DFT results

PBEsol run on La₆AsP₃Se₂ in #5 (remark: without LO-TO splitting) finished: highest zone-center phonon = 255 cm⁻¹
r2SCAN run on Li2CdSiSe4 in I-42m (remark: without LO-TO splitting) finished: highest zone-center phonon = 439 cm⁻¹
r2SCAN run on ordered Sn₀.₅Ge₁.₅C in #156, at 5 GPa (remark: without LO-TO splitting) finished: highest zone-center phonon = 684 cm⁻¹
PET-OMat-S (machine-learned potential) run on NbZr₃CN₃ in #25 (remark: without LO-TO splitting) finished: highest zone-center phonon = 593 cm⁻¹
PET-MAD-S 1.6+D3(BJ) (machine-learned potential) run on HgAt₂ in #137 (remark: without LO-TO splitting) finished: highest zone-center phonon = 113 cm⁻¹
r2SCAN run on Ni₃Si (nickel silicide) in #221 (remark: without LO-TO splitting) finished: highest zone-center phonon = 338 cm⁻¹
PET-OMat-S (machine-learned potential) run on WC-type TaC in #187, +3.38% shear strain between [11-20] and [1-100] (remark: without LO-TO splitting) finished: highest zone-center phonon = 495 cm⁻¹
PET-MAD-S 1.6 (machine-learned potential) run on InAl3P2SbAs in Amm2, at 3 GPa (remark: without LO-TO splitting) finished: highest zone-center phonon = 413 cm⁻¹
r2SCAN run on SrTeO₄ in #13 (remark: without LO-TO splitting) finished: highest zone-center phonon = 803 cm⁻¹
r2SCAN run on Mn2HfGeN4 in Cm (remark: not the ground state; without LO-TO splitting) finished: highest zone-center phonon = 834 cm⁻¹
PBEsol run on Ca-Mg-Zn compound CaMg₃Zn in #107 (remark: without LO-TO splitting) finished: highest zone-center phonon = 263 cm⁻¹
HSE12 run on MgScTa in P3m1 (remark: without LO-TO splitting) finished: highest zone-center phonon = 270 cm⁻¹